[r²SCAN+SOC] monoclinic Rh3 Ru3 Ta2 in Pm (remark: doubtful: it includes the strain energy of another functional's geometry): TaRh3–TaRu3 mixing energy (P63/mmc endmembers as reference) = -5.337 meV/atom